crystal, symmetry, method, result
InZnAgTe3, No. 20, r²SCAN+rVV10, bulk modulus K 47 GPa
Zn8Te7S, No. 216, HSE, magnetization M 0.00 Bohr magnetons per atom